First-principles data

## Ir3 Mo1 Ti4 (space group No. 139)
LAK results
remark: doubtful: it includes the strain energy of another functional's geometry
heat of formation: -0.91 eV per atom

## Cs2TeCl4I2 (space group I4/m)
LAK results
remark: doubtful: it includes the strain energy of another functional's geometry
heat of formation: -1.42 eV per atom

## tungsten phosphide (space group No. 187)
HSE06 results
remark: doubtful: it includes the strain energy of another functional's geometry
heat of formation: -0.45 eV per atom

## Hf1 Pt1 Se8 Sn1 Ti1 (space group No. 10)
HSE06+D3(BJ) results
heat of formation: -0.84 eV per atom